First-principles data

the reaction Mo(PhEt)2* → Mo(cyclo[C(CHCH3)CHCHCHCHCH])(PhEt)* + H* on Mo(110) precovered with 9.1 H per nm², 1.75 nm² cell, PhEt: ethylbenzene / harmonic transition-state theory on RPBE//rev-vdW-DF2 (remark: may be too fast, as any rise to the separated fragments isn't counted; the reactant is unbound in this method, so this means little) / log10 of the rate constant of the forward reaction in s⁻¹ at 200 °C: 10.5 / log10 of the rate constant of the forward reaction in s⁻¹ at 300 °C: 11.0 / log10 of the rate constant of the forward reaction in s⁻¹ at 400 °C: 11.3
elementary step SiH(CH3)2* + * → SiHCH3* + CH3* on Ru(0001) / harmonic transition-state theory on optB88-vdW//rev-vdW-DF2 (remark: the same calculation in rev-vdW-DF2 missed its lab check on barriers) / log10 of the rate constant of the forward reaction in s⁻¹ at 200 °C: 8.3 / log10 of the rate constant of the forward reaction in s⁻¹ at 300 °C: 9.1 / log10 of the rate constant of the forward reaction in s⁻¹ at 400 °C: 9.6